a-In-Ga-O (cation ratio In:Ga = 1:5), Ga atom (bonded to 5 O; to 4 O without the defect; 3.97 Å from the defect) at interstitial H (charge -1; as a hydroxyl; nearest metals Ga at 2.2 Å, In at 2.6 Å, Ga at 2.8 Å, Ga at 2.8 Å and Ga at 3.1 Å); DFT-r2SCAN (remark: not checked against measurements; a learned potential made the glass; metals trap two of the electrons, and in HSE06 such forms are almost never as stable as charge +1; includes a lasting rearrangement of the glass; without the cell's charged background, about 0.2 eV higher per unit of positive charge; with the core hole its sign may differ); initial-state Ga 1s binding energy relative to the average for gallium in the defect-free film -0.73 eV; Ga 1s BE shift (initial state only, same atom, defective minus pristine) -0.71 eV
AlN(0001), with NH2 on three in four of the top Al atoms and NH3 on the rest, then modified (NH2 replaced by Cl: 1.0 per nm²), recoil ejection of Cl from the surface, single recoil event of 6.736 eV, Cl knocked outward at 0° to the surface normal, starting 0.22 Å below the highest atom, 1 Cl-Al bond to the substrate, 1.00 nm² supercell at 0 K; r2SCAN molecular dynamics; maximum restoring force F_max on Cl 1.22 eV/Å; outward normal displacement of Cl at peak force 0.44 Å; angle between the flight direction and the surface normal as the Cl comes clear 1 deg; parallel kinetic energy E∥ of Cl on clearing the surface 0.00 eV; slab kinetic energy at the moment of Cl escape 0.47 eV; displacement of the most displaced slab atom as the chlorine atom clears the surface 0.50 Å
amorphous Ga2O3, Ga atom (bonded to 4 O; 3.19 Å from the defect) at interstitial H (charge -1; as a hydroxyl; nearest metals Ga at 2.5 Å, Ga at 2.6 Å, Ga at 2.9 Å, Ga at 3.2 Å and Ga at 3.2 Å); DFT-r2SCAN (remark: not checked against measurements; a learned potential made the glass; it may ionize in a larger cell; metals trap two of the electrons; without the cell's charged background, about 0.2 eV higher per unit of positive charge; with the core hole its sign may differ); initial-state Ga 1s binding energy relative to the average for gallium in the defect-free film -0.15 eV; Ga 1s BE shift (initial state only, same atom, defective minus pristine) 0.00 eV
amorphous In-Zn oxide (In:Zn = 1:5), Zn atom (bonded to 4 O; 3.90 Å from the defect) at interstitial H (charge -1; as H on metal; nearest metals Zn at 1.7 Å, Zn at 1.7 Å, Zn at 2.9 Å, Zn at 3.1 Å and Zn at 3.2 Å); DFT-r2SCAN (remark: not checked against measurements; a learned potential made the glass; usually not the lowest form at this charge; without the cell's charged background, about 0.2 eV higher per unit of positive charge; with the core hole its sign may differ); initial-state Zn 1s binding energy relative to the average for zinc in the defect-free film 0.01 eV; Zn 1s BE shift (initial state only, same atom, defective minus pristine) -0.04 eV
Si–O bond cleavage in Si(OH)3-OSiH3 (a cluster model of SiO2) by H3PO4 in aqueous solution, 1 M etchant, 3 more waters treated explicitly, associative channel; LC-ωPBE-D3(BJ)/SMD//B3LYP-D4 (remark: this method missed its lab check); reactant-complex free energy at 25 °C, referenced to the free reactants 16.5 kJ/mol
a-Ta2O5 with 4.7 OH/nm², reaction O-Hf(NMe2)3* + H2O → O-Hf(NMe2)2(OH)* + HNMe2 (co-reactant's ligand exchange; following O-H* + Hf(NMe2)4 → O-Hf(NMe2)3* + HNMe2; the grafted Hf is bonded to one O and one OH of the surface), 1.27 nm² surface cell; HSE06-D3(BJ)//r2SCAN+rVV10 (remark: not checked against measurements; one patch of a glass that a learned potential made; the starting surface has a lower form); E_ads of the unreacted molecule (negative = bound) -0.66 eV
Re interstitial in a-Ti35Al15N50, largest-void insertion with ionic relaxation, mean of the per-site values; RPBE on r2SCAN geometries (remark: the same calculation in r2SCAN missed its lab check; a learned potential made the glass; single hops understate the barrier to diffusion); lowest hopping barrier (single jump) 1.65 eV; transition-state solution energy for the easiest hop, relative to bulk rhenium 3.87 eV
4H-SiC, Ga_Si–B_Si pair, 4H polytype, charge -1, C1 symmetry, local vibrational mode: the 3rd highest of 3, in a phonon gap; RPBE at r2SCAN's lattice (remark: its lab check passed, but had no case like this); harmonic vibrational frequency (96-site supercell, single k-point) 656 cm-1
gaseous ZnMe(NEtMe), name: (ethylmethylamido)(methyl)zinc; binary-encounter-Bethe (BEB) theory on G0W0 levels//ωB97X-D3(BJ) (remark: not checked against measurements); incident electron energy at maximum ionization cross section 78 eV
a-In-Ga-O (cation ratio In:Ga = 1:1), In atom (neighbours O at 2.07, 2.08, 2.08, 2.17 and 2.17 Å; nearest metal Ga at 3.08 Å), defect-free quenched configuration #6; HSE06 ΔSCF on r2SCAN geometries (remark: not checked against measurements; a learned potential made the glass); XPS chemical shift ΔEb of the In 3d level relative to its mean in the defect-free film 0.12 eV
diamond-cubic Ge (Fd-3m), In on Ge's site next to In on Ge's site, net spin 1 μB at charge -1 and 0 μB at charge -2; DFT-r2SCAN (remark: the pair isn't bound at some charges; one charge would lose its carrier to a band; such values missed their lab check); Franck–Condon relaxation energy in charge state -1 after a vertical transition from charge state -2 0.11 eV; Huang-Rhys parameter for charge state -1, from the relaxed geometry of charge state -2 7.4; effective harmonic phonon energy of the q = -1 potential energy curve in the -1/-2 configuration coordinate diagram 14 meV; Franck–Condon relaxation energy in charge state -2 after a vertical transition from charge state -1 0.12 eV; Huang-Rhys parameter for charge state -2, from the relaxed geometry of charge state -1 7.8; effective harmonic phonon energy of the q = -2 potential energy curve in the -1/-2 configuration coordinate diagram 16 meV
La_Hf–V_O complex at the 180° (110) domain wall in orthorhombic Pca2_1 Hf0.5Zr0.5O2, tetragonal mode reversed, polar layers unshifted, cations ordered in alternating (001) planes, net defect charge +1, positions (0, 0, 0) and (0.25, -0.25, -0.25) in the non-polar parent unit cell, O site with CN = 3, 74 Å² of wall per defect pair; r2SCAN+rVV10 (remark: not checked against measurements; the defect changes its form as the wall passes; uncorrected for its images' field, which can attract the wall); absolute difference in defect energy between the two domains 0.279 eV
a single Mn adatom on Ni(100); transition-state theory on RPBE (remark: the same calculation in r2SCAN+rVV10 missed its lab check on barriers); single-path hopping rate in the most favorable direction at 25 °C 46000 s⁻¹; single-path hopping rate in the most favorable direction at 100 °C 1.7e+06 s⁻¹; single-path hopping rate in the most favorable direction at 250 °C 1.1e+08 s⁻¹; single-path hopping rate in the most favorable direction at 400 °C 1.1e+09 s⁻¹
a-Ga-Zn-O (cation ratio Ga:Zn = 5:1), O atom (bonded to 2 Ga and 1 Zn; 2.79 Å from the defect) at interstitial H (charge +1; as a hydroxyl; nearest metals Ga at 2.5 Å, Ga at 2.5 Å, Ga at 2.8 Å, Zn at 3.1 Å and Zn at 3.3 Å); LAK on r2SCAN geometries (remark: such values missed their lab check; a learned potential made the glass); ¹⁷O quadrupolar coupling constant C_Q 4.98 MHz
bare monoclinic-phase HfO2 (001) substrate, Al atom (bonded to 3 C, and to O of the surface) of intact adsorbed AlMe3, at a coverage of 0.95/nm²; r2SCAN ΔSCF on r2SCAN+rVV10 geometries (remark: its lab check passed, but had no case like this; the surface is metastable, as it has a lower form; its calibration, in a metal, may not carry over; at best metastable, as a reacted form is lower); Al 2p3/2 binding energy (referenced to the vacuum level of the adsorbate-free surface, calibrated to one measured line) 78.22 eV
amorphous In2O3 (a-In2O3), In atom (bonded to 6 O at 2.14 to 2.29 Å), defect-free quenched configuration #6; HSE06 on r2SCAN geometries (remark: such values missed their lab check, which had only other elements; a learned potential made the glass); ¹¹⁵In quadrupolar coupling constant C_Q 133 MHz
reaction Rh(EtCp)(chd)* → Rh(cyclo[CH2CHCHCHCHCH])(EtCp)* + H* on Rh(211) precovered with 7.9 NH per nm², 1.78 nm² cell, chd: 1,3-cyclohexadiene; harmonic transition-state theory on r2SCAN+rVV10//rev-vdW-DF2 (remark: the same calculation in rev-vdW-DF2 missed its lab check on clean surfaces' barriers; the slab's lower magnetic state isn't used; may be too fast, as any rise to the separated fragments isn't counted); log10 k_fwd (s⁻¹) at 200 °C -5.1; log10 k_fwd (s⁻¹) at 300 °C -2.0; log10 k_fwd (s⁻¹) at 400 °C 0.2; log10(sr) at 300 °C, with sr the reactive sticking coefficient without blocking by the layer -8.0
InGaZnO4 (P2/m), Hf on In's site next to Li on Zn's site, Ga and Zn ordered in rows, charge +1, spin 1/2, on the In site with 6 O at a mean 2.19 Å, about C1 symmetry, nucleus: Ga with 5 O at 1.86 to 2.11 Å, 1.97 Å from the atom with the most spin, the lower in isotropic coupling's size of 2 such; DFT-HSE06 (remark: the isotropic part lacks core polarization); isotropic hf interaction constant a of ⁶⁹Ga -65.1 MHz; anisotropic part (A∥ − a_iso)/2 of the ⁶⁹Ga hyperfine interaction -1.03 MHz
GaN, N_i–Fe_Ga pair, charge 0, spin 2, about Cs symmetry, nucleus: Ga with 4 N at 1.86 to 1.92 Å, 3.49 Å from the atom with the most spin; DFT-HSE06 (remark: the isotropic part lacks core polarization); isotropic hf interaction constant a of ⁶⁹Ga -18.5 MHz; anisotropic part (A∥ − a_iso)/2 of the ⁶⁹Ga hyperfine interaction -2.61 MHz
SiH3Cl(ads) → SiH2Cl(ads) + H(ads) on NiSi2(111) (Si termination, Cl precoverage 9.5 nm⁻²), surface cell area 1.15 nm²; RPBE//rev-vdW-DF2 (remark: not checked against measurements; the surface itself rearranges; the layer rearranges into a higher form than its reference, and a lower one may exist); reaction energy with each species adsorbed separately 1.67 eV
surface reaction IrH(PF3)4_ads → Ir(PF3)4_ads + H_ads on Ir(111) with 5.0 × 10¹⁴ cm⁻² of preadsorbed O, surface cell area 1.61 nm²; RPBE//rev-vdW-DF2 (remark: this method puts whole depositions too far uphill; a pose with a barely broken bond is lower; an adsorbed state may be short-lived); reaction energy with each species adsorbed separately 2.12 eV
additional C atom in a-W36Si14N50, one model cell, saddle point controlling the easiest unbounded migration path, neighbouring N (1.96 Å) and W (1.97, 2.09, 2.13 Å), no ZPE; DFT-r2SCAN (remark: not checked against measurements; a cell of the glass isn't fully settled; the settled glass's own saddles weren't calculated, which makes the barrier unsure; a most stable site has a host atom moved to another place, and a lower one may have been missed; for H in metallic glasses such barriers are mostly above the measured ones; a learned potential made the glass); activation energy of the diffusion coefficient 3.96 eV
CdTe, Cr_Cd defect, overall spin moment 4 μB when the defect charge is 0, 5 μB when it is -1; DFT-r2SCAN (remark: such values missed their lab check); Franck–Condon relaxation energy in charge state 0 after a vertical transition from charge state -1 0.14 eV; Huang-Rhys parameter for charge state 0, from the relaxed geometry of charge state -1 19; effective harmonic phonon energy of the q = 0 potential energy curve in the 0/-1 configuration coordinate diagram 6 meV; Franck–Condon relaxation energy in charge state -1 after a vertical transition from charge state 0 0.15 eV; Huang-Rhys parameter for charge state -1, from the relaxed geometry of charge state 0 20; effective harmonic phonon energy of the q = -1 potential energy curve in the 0/-1 configuration coordinate diagram 6 meV
reaction CH4* → CH3* + H* on Si-terminated tetragonal MoSi2(112) precovered with 6.5 CH3 per nm², surface cell area 1.24 nm²; harmonic transition-state theory on r2SCAN+rVV10//rev-vdW-DF2 (remark: the same calculation in rev-vdW-DF2 missed its lab check on clean surfaces' barriers; the surface itself rearranges; the layer rearranges into a higher form than its reference, and a lower one may exist; an adsorbed state may be short-lived; the layer has a lower arrangement that the search missed; may include a further rebuilding of the surface); log10 of the reverse rate constant in s⁻¹ at 300 °C, per site at unit coverages 1.1